Computed values

- 4H-SiC (space group P63mc), Ti on Si's site next to interstitial F, 4H polytype, charge 0, spin 1/2, on the quasi-cubic site of Si, about Cs symmetry, nucleus: Si with 4 C at 1.83 to 1.91 Å, 3.23 Å from the atom with the most spin, mean of 2 alike: r²SCAN on HSE06 geometries (remark: this charge is never the stable one) integrated spin magnetization in the atom's Voronoi volume 0.007 electrons